First-principles data

DFT (r2SCAN) predicts that Ba₂MnWO₈ [I4̄] (remark: the magnetic order is undecided) has a net magnetic moment of 0.08 μB per atom. HSEsol gives Li₈HgSn₁₁Br₃₂ [C2/m] a volume of 31.2 Å³ per atom.